r2SCAN ΔSCF on r2SCAN+rVV10 geometries gives an N atom (bonded to 3 H, and to Si of the surface) of intact adsorbed NH3 on Si0.5Ge0.5(100)-p(2×2) (clean, asymmetric-dimer model) (0.82 nm⁻² coverage) (remark: one random arrangement of the alloy) a N 1s BE (vs. E_vac of the adsorbate-free surface, one-point calibration to experiment) of 406.75 eV.
ωB97M-V/C-PCM//B3LYP-D4 with no outer waters and a literature proton hydration energy predicts that the aqueous equilibrium [BaF(H2O)7]⁺ ⇌ [BaF(OH)(H2O)4] + 2 H2O + H⁺ (remark: the same calculation in ωB97M-V/SMD missed its lab check) has an acid dissociation exponent at 25 °C of 17.1.
r2SCAN on HSE06 geometries gives Pt on Ge's site in diamond-cubic Ge (Fd-3m) (at the measured lattice, charge -1, spin 1/2, about Cs symmetry, nucleus: Ge with 1 Pt at 2.37 Å and 3 Ge at 2.40 to 2.49 Å, 2.37 Å from the atom with the most spin) (remark: sensitive to the k-mesh) a site spin magnetisation (Voronoi-cell integration) of -0.003 electrons.
HSE06 ΔSCF on r2SCAN+rVV10 geometries predicts that a Si atom (bonded to H and 3 Cl, and to N of the surface) of intact adsorbed SiHCl3 on clean β-Si3N4(0001) surface (0.67 nm⁻² coverage) (remark: not checked against measurements; the surface is metastable, as it has a lower form; at best metastable, as a reacted form is lower; less sure, as electrons probably drifted into a level that the hole pulls down) has a Si 2p3/2 XPS peak shift on the binding-energy scale (zero at Si bonded to H and 3 Cl in gas-phase SiHCl3) of 0.01 eV.
G0W0@ωB97X-D3(BJ)//ωB97X-D3(BJ) predicts that gaseous Ta(NMe2)5 (name: pentakis(dimethylamido)tantalum (PDMAT)) (remark: not checked against measurements) has a binding energy of occupied level 13 counted down from the HOMO, degenerate levels counted once of 14.6 eV, a binding energy of occupied level 14 counted down from the HOMO, degenerate levels counted once of 15.1 eV, a binding energy of occupied level 15 counted down from the HOMO, degenerate levels counted once of 15.5 eV, a binding energy of occupied level 16 counted down from the HOMO, degenerate levels counted once of 16.0 eV, a binding energy of occupied level 17 counted down from the HOMO, degenerate levels counted once of 19.5 eV and a binding energy of occupied level 18 counted down from the HOMO, degenerate levels counted once of 19.9 eV.
HSE06 ΔSCF on r2SCAN geometries predicts that a metal with a share of the trapped electrons at an O vacancy (charge 0) in amorphous 1:1:4 indium-gallium-zinc oxide (remark: not checked against measurements; a learned potential made the glass; some sites include a lasting rearrangement of the glass) has a Ga 2p BE shift vs. the defect-free film's Ga mean (average of 12 Ga sites) of -0.33 eV, a minimum Ga 2p core-level shift (CLS) across 12 Ga sites, referenced to the mean Ga binding energy in the defect-free film of -0.66 eV, a Ga 2p chemical shift with respect to the average Ga 2p binding energy in the defect-free film, highest of 12 sites where that atom is gallium of 0.00 eV and a Ga 2p XPS BE shift variability between sites where the probed atom is Ga (1 SD, n = 12) of 0.17 eV.
DD-PBE0 on HSE06 geometries gives the (N_i–Zr_Al) defect complex in aluminum nitride (charge -1, spin 1/2, about C1 symmetry, nucleus: Zr with 5 N at 2.04 to 2.13 Å, part of the defect, 2.04 Å from the atom with the most spin) (remark: this charge is never the stable one; the isotropic part is numerically unsure by about 3 MHz; the isotropic part lacks core polarization) an isotropic hyperfine parameter a for zirconium-91 of 19.9 MHz.
DFT-r2SCAN predicts that the (N_i–Ti_Hf) defect complex in monoclinic hafnia (spin-polarized, total moment 0 μB at charge state -1 and 1 μB at charge state -2, not the lowest-energy structure but a metastable one at charge state -2) (remark: one charge is never the lowest (negative U); one vibration describes it poorly; the host also self-traps holes; such barriers missed their lab check, and real ones can be far lower) has a Marcus activation energy for hole capture by the defect in charge state -2 of 2.07 eV.
transition-state theory on r2SCAN+rVV10 gives one He atom in silicon-rich amorphous SiN:H network in which H makes up 13% of the atoms (Si52N56H16 cell) (at one cell's bottleneck, in a ring of 6 Si and 6 N atoms, centred 1.89 Å from the nearest atom of the undisturbed glass, closest contact He to N 2.14 Å) (remark: not checked against measurements; the glass is a bond-switching model; uncertain by an order of magnitude or more; a real film may be far more permeable) a decadic logarithm of the gas permeability coefficient in mol·m⁻¹·s⁻¹·Pa⁻¹ for that cell at infinite dilution and 25 °C of -35.9, a decadic logarithm of the gas permeability coefficient in mol·m⁻¹·s⁻¹·Pa⁻¹ for that cell at infinite dilution and 200 °C of -27.6 and a decadic logarithm of the gas permeability coefficient in mol·m⁻¹·s⁻¹·Pa⁻¹ for that cell at infinite dilution and 400 °C of -23.4.
DFT-r2SCAN predicts that an O atom (bonded to 3 In and 1 Zn; 3.04 Å from the defect) at interstitial H (charge -1; as H on metal; nearest metals Zn at 1.8 Å, In at 1.8 Å, Zn at 3.2 Å, Ga at 3.4 Å and Ga at 3.7 Å) in amorphous In-Ga-Zn oxide (In:Ga:Zn = 4:1:1) (remark: such values missed their lab check; a learned potential made the glass; usually not the lowest form at this charge; includes a lasting rearrangement of the glass) has a nuclear quadrupole coupling constant C_Q of ¹⁷O of -3.62 MHz and a η_Q of 0.54.
r2SCAN-D4/SMD//B3LYP-D4 gives the aqueous cleavage of the Si-Ge bond of Si(GeH3)(SiH3)(OH)-GeH3 (a cluster model of SiGe) by F⁻ (3 further explicit waters, etchant at 1 mol/L, associative path) (remark: this method missed its lab check; no saddle was found, so a constrained structure stands in for it) a Gibbs free energy change ΔG on going from the separated reactants to the second TS (Si–Ge scission) at 25 °C of 41.8 kJ/mol.
BEEF-vdW + harmonic transition-state theory on rescaled rev-vdW-DF2 geometries and vibrations gives inward diffusion of O at the Pt(111) surface (the most weakly bound atom of an adsorbed layer of 14.8 O atoms/nm² (7 per cell), with the others left on the surface, from its most stable site up to 2.15 Å deep to that 2.15 to 4.3 Å deep) (remark: not checked against measurements; a host atom moved far off its site; metastable, as a structure with a displaced host atom lies lower; the saddle leads to a state with a displaced host atom) a log10 of the rate coefficient in 1/s at 200 °C of -3.6, a log10 of the rate coefficient in 1/s at 300 °C of -0.7 and a log10 of the rate coefficient in 1/s at 400 °C of 1.4.
rev-vdW-DF2//r2SCAN+rVV10 predicts that SiH3(NMe2) adsorbed on bare Si(111), with adatoms and rest atoms (2×2) (molecularly adsorbed at 0.65 per nm²) (remark: the same calculation in r2SCAN+rVV10 missed its lab check; at best metastable, as a reacted form is lower in r2SCAN+rVV10) has an adsorption energy (negative if bound) of -1.10 eV.
DFT-r2SCAN gives interstitial B at the coincidence interface of tetragonal MoSi2(110) with bcc Ta(110) (solute coverage 1 atom per 1.06 nm², 3:7 coincidence cell, 24.7° rotation, Ta strained 1.4% and -3.1%) (remark: not checked against measurements; an idealized interface, with no sites tried inside the Ta; the conductor would break within itself first) a ΔE_FS of an interstitial solute, bulk MoSi2 site to MoSi2 fracture surface (negative if bound) of -1.55 eV.
rev-vdW-DF2 predicts that the reaction Al(CH3CH(CH2)CH3)3* → Al(CH3CH(CH2)CH3)2* + CH3CH(CH2)CH3* on Al-terminated RuAl(100) precovered with 1.2 dmbd per nm² (1.61 nm² cell, dmbd: 2,3-dimethylbutadiene) (remark: this method missed its lab check on clean surfaces' barriers; any barrier to entering the layer is left out) has a transition-state energy referenced to the vapour-phase reactant of 0.03 eV.
r2SCAN-D4//ωB97X-D3(BJ) gives gaseous Mn(iPr-amd)2 (name: bis(N,N'-diisopropylacetamidinato)manganese) (remark: not checked against measurements) a vertical IE of 6.26 eV and an adiabatic ionization potential of 5.63 eV.
DFT-r2SCAN predicts that an extra Ag atom in amorphous Ga2O3 (charge +1, mean over cells' lowest sites) (remark: this method missed its lab check; a learned potential made the glass) has a minimum interatomic distance to Ag of 2.23 angstrom.
LAK on r2SCAN geometries predicts that a Ga atom (bonded to 4 O; 3.58 Å from the defect) at an O vacancy (charge +2; the missing O was bonded to 2 In and 1 Ga; nearest metals In at 2.1 Å, In at 2.7 Å, Ga at 3.0 Å, Ga at 3.0 Å and Ga at 3.2 Å) in amorphous indium gallium oxide with an atomic In:Ga ratio of 1:1 (remark: such values missed their lab check; a learned potential made the glass; includes a lasting rearrangement of the glass) has a nuclear quadrupole coupling constant C_Q of ⁷¹Ga of -16.5 MHz.
DFT-HSE06 gives Mg on Al's site next to Zn on Al's site in alpha-Al2O3 (R-3c) (charge -1, spin 1/2, about C1 symmetry, nucleus: O with 3 Al at 1.83 to 1.96 Å and 1 Zn at 2.12 Å, 2.52 Å from the atom with the most spin) (remark: HSE06, which gave the structure, may spread the hole too far) a N_p↑ − N_p↓ in the atom's PAW sphere of 0.066 electrons.
rev-vdW-DF2 predicts that the band of the bend of OH bonded to Si (mixed with the Si-O stretch of OH bonded to Si; motion of the slab's own bonds; the higher in wavenumber of 2 such; 2 modes per cell) at the reacting site before the step O-SiMe3* + MoO2Cl2 → O-MoO2Cl* + SiMe3Cl (earlier: SiMe3(NMe2) binds at O-H and loses NMe2 as HNMe2) on α-cristobalite SiO2(101) with a single-silanol density of 4.9 nm⁻² (A_cell = 1.6 nm²) (remark: not checked against measurements) has an infrared intensity per cell for polarization perpendicular to the surface of 14 km/mol.
harmonic transition-state theory on RPBE//rev-vdW-DF2 predicts that the reaction cyclo[C(CH3)CH(Si)CHCHCH]* → (MeCp)* + Si* on Sc/Si-terminated ScSi(010) (axes c < a < b) (remark: no saddle, as the path falls straight to the products) has a log10 k_fwd (s⁻¹) at 200 °C of 10.6, a log10 k_fwd (s⁻¹) at 300 °C of 10.9, a log10 k_fwd (s⁻¹) at 400 °C of 11.1 and a log10 of the reverse reaction rate per site in s⁻¹ at unit coverages and 300 °C of -1.9.
DD-r2SCAN gives the (V_Ga–Hf_In) defect complex in IGZO (P2/m) (ordered cation arrangement, at the In site with 6 O nearest neighbours, mean distance 2.19 Å, net magnetization 1 μB in charge state -1 and 0 μB in charge state -2) (remark: such values missed their lab check) a Franck–Condon shift d_FC in charge state -1, from the geometry of charge state -2 of 1.19 eV, a Huang–Rhys factor for lattice relaxation after the charge-state change -2 → -1, evaluated in charge state -1 of 47, a ħω_eff, charge state q = -1, along the -1/-2 configuration coordinate of 22 meV, a Franck–Condon shift d_FC in charge state -2, from the geometry of charge state -1 of 1.40 eV, a Huang–Rhys factor for lattice relaxation after the charge-state change -1 → -2, evaluated in charge state -2 of 43 and a ħω_eff, charge state q = -2, along the -1/-2 configuration coordinate of 29 meV.
DFT-HSE06 gives interstitial H near the HfO2/In-terminated InP(001) interface (1.3 Å into the InP from interface 2, the lower cation-terminated (001) face of InP against HfO2, bonded to 1 O at charge +1, bonded to 1 Hf + 1 In at charge -1) (remark: one site in one model; one charge is only metastable; its depth differs with its charge; this method missed its lab check; includes rebonding) a mass-weighted displacement ΔQ between charge states +1 and -1 of 8.9 amu^½ Å.
PBEsol on rescaled r2SCAN geometries predicts that interstitial I in TaC (Fm-3m) (most stable site, I takes a site of C and pushes that atom out, I next to 6 Ta and 12 C, host C displaced off the lattice sites, I taken from HI with release of H2) (remark: not checked against measurements; the small cell strains the interstitial, raising its energy) has a solution energy E_sol excluding zero-point energy of 13.87 eV and an impurity solution energy after r2SCAN zero-point correction of 13.90 eV.
DFT-r2SCAN gives the In_Mo defect in molybdenum mononitride (Pnma) (remark: not checked against measurements; the perfect host can distort, which makes this less sure) a solution energy of In relative to bulk In and bulk Mo of 3.21 eV.
BEEF-vdW on rescaled rev-vdW-DF2 geometries gives substitutional Nb at the W site 3.1 Å below the Si-terminated (112) surface of tetragonal WSi2 (remark: the same calculation in rev-vdW-DF2 missed its lab check on pure metals) a ΔE_sub (Nb from Nb(s), W to W(s)) of -0.34 eV and a ΔE_seg (this site minus the equivalent site at 5.1 Å depth) of -0.03 eV.
LAK on r2SCAN+rVV10 geometries predicts that 2H-phase MoSe2 (P63/mmc) with 4.17% Sn-for-Mo substitution (dopant concentration 6.7×10²⁰ cm⁻³) (bulk layered structure, periodically repeated neutral impurities, r2SCAN+rVV10 lattice of the pure host, spin-orbit coupling not included) (remark: not checked against measurements) has a total magnetic moment per dopant of 2 μ_B, an atom-resolved magnetic moment M(Sn) of 0.01 μ_B and a spin moment on the atoms adjacent to Sn of 0.02 μ_B.
DFT-r2SCAN gives an In atom (bonded to 6 O at 2.14 to 2.46 Å) in amorphous indium gallium oxide with an atomic In:Ga ratio of 2:1 (non-defective cell, melt-quench realization 6) (remark: such values missed their lab check, which had only other elements; a learned potential made the glass) a ¹¹⁵In NMR quadrupolar coupling parameter C_Q of -180 MHz and a η_Q of 0.50.
DFT-r2SCAN predicts that an O atom (of a hydroxyl; neighbours Ga at 1.88 Å (which has 5 O), Zn at 2.01 Å (5 O); H at 0.972 Å; 0.97 Å from the defect) at interstitial H (charge -1; as a hydroxyl; nearest metals Ga at 2.4 Å, Zn at 2.5 Å, Zn at 2.7 Å, Ga at 3.2 Å and Ga at 3.2 Å) in amorphous gallium zinc oxide with an atomic Ga:Zn ratio of 2:1 (remark: such values missed their lab check; a learned potential made the glass; metals trap two of the electrons; the sign means little, as η is near 1) has a nuclear quadrupole coupling constant C_Q of ¹⁷O of -6.08 MHz and a η_Q of 0.90.
HSE06 on r2SCAN geometries predicts that an O atom (neighbours Ga at 1.84 Å (which has 4 O), Ga at 1.88 Å (3 O), Ga at 2.12 Å (5 O); 2.75 Å from the defect) at an O vacancy with one H 2.2 Å away (charge 0; as H on metal; the missing O was bonded to 3 Ga; the metals nearest to the vacant site are Ga at 1.6 Å, Ga at 1.7 Å, Ga at 2.4 Å, Ga at 3.7 Å and Ga at 3.7 Å) in amorphous In-Ga-Zn oxide (In:Ga:Zn = 1:4:1) (remark: a learned potential made the glass; this form is never the stable one in HSE06) has a spin-up minus spin-down s-electron count in the atomic PAW sphere of 0.004 electrons and a n_p↑ − n_p↓ within the atomic PAW sphere of 0.047 electrons.
r2SCAN+rVV10 predicts that layered hexagonal (held flat) AlN with Be on 12.5% of the cation sites and Zr on 12.5% of the cation sites (stress-free, one quasi-random Al36Be6Zr6N48 cell) has an effective coordination number of Al of 4.3, an average bond distance of Al to its bonded neighbors of 1.936 angstrom, an effective coordination number of Zr of 4.6, an average bond distance of Zr to its bonded neighbors of 2.078 angstrom, an effective coordination number of Be of 3.5 and an average bond distance of Be to its bonded neighbors of 1.846 angstrom.
DFT-r2SCAN gives an O atom (bonded to 2 In and 1 Ga; 2.96 Å from the defect) at an O vacancy with one H 2.7 Å away (charge -1; as H on metal; the missing O was bonded to 1 In, 1 Ga and 1 Zn; the metals nearest to the vacant site are Zn at 1.8 Å, In at 1.8 Å, In at 2.8 Å, In at 2.9 Å and Ga at 3.1 Å) in amorphous 4:2:3 indium-gallium-zinc oxide (remark: such values missed their lab check; a learned potential made the glass; metals trap two of the electrons, and in HSE06 such forms are almost never as stable as charge +1) a nuclear quadrupole coupling constant C_Q of ¹⁷O of 5.59 MHz and a η_Q of 0.19.